1. GaBiTeO$_{6}$ in P312, no. 149: PBEsol ΔH$_{f}$ -1.42 eV atom⁻¹
2. Mo$_{3}$Nb$_{4}$Ti(001) slab in Pmmm, no. 47: r2SCAN surface energy γ 2.51 J/m²